DFT results

| Formula | System | Theory | Remark | Result |
|---|---|---|---|---|
| SiO2 on Si(001), model 2 | Si dangling bond (backed by three Si, a centre of the Pb family) with added H near the interface, 1.3 Å into the Si from interface 2 | HSE06 hybrid DFT | one site in one model; a lower structure may be missing; this method missed its lab check | binding energy (positive if bound) relative to a free H atom (charge 0 before and after) 3.40 eV; binding energy (positive if bound) relative to a free H atom (Fermi level at the VBM of Si) 3.40 eV; binding energy (positive if bound) relative to a free H atom (Fermi level at mid-gap of Si) 3.40 eV; binding energy (positive if bound) relative to a free H atom (Fermi level at the CBM of Si) 2.99 eV |
| Si vacancy with added H near the interface of Si2N2O on Si(001) | 3.5 Å into the Si from interface 1 | HISS | one site in one model; not checked against measurements | binding energy (positive if bound) relative to a free H atom (charge -2 before and after) 3.34 eV |
| N_O with added H near the a-SiO2/a-InGaZnO4 interface | 1.1 Å into the amorphous InGaZnO4 from interface 2 | HSE06 hybrid DFT | one site in one model; not checked against measurements | binding energy (positive if bound) relative to a free H atom (charge 0 before and after) 4.66 eV; binding energy (positive if bound) relative to a free H atom (Fermi level at the CBM of amorphous InGaZnO4) 3.34 eV |
| an N vacancy with added H near the interface of Si3N4 on Si(001) | 0.3 Å into the amorphous Si3N4 from interface 1 | HISS | one site in one model; the defect moves or rebonds away from this site; the passivant doesn't stay bonded at the defect; includes a wider rearrangement of the stack; not checked against measurements | binding energy (positive if bound) relative to a free H atom (Fermi level at the VBM of Si) 2.55 eV; binding energy (positive if bound) relative to a free H atom (Fermi level at mid-gap of Si) 1.85 eV |
| N vacancy plus H close to the interface between Si3N4 and a polar face of GaN | 1.4 Å into the GaN from interface 1, the Ga face, (0001), of GaN against Si3N4 | r2SCAN meta-GGA | one site in one model; the passivant doesn't stay bonded at the defect; the defect moves or rebonds away from this site; its depth differs with its charge; not checked against measurements | binding energy (positive if bound) relative to a free H atom (charge +1 before and after) 2.55 eV; binding energy (positive if bound) relative to a free H atom (charge 0 before and after) 3.30 eV |